Computed values

CaMgN3Nb (space group C2) | WC (remark: doubtful: it includes the strain energy of another functional's geometry) | energy of mixing from Ca2NbN3 and Mg2NbN3 in the C2/c structure: 59.49 meV/atom
Ca3MgN6Nb2 (space group P1) | MS1 | energy of mixing from Ca2NbN3 and Mg2NbN3 in the C2/c structure: 19.99 meV/atom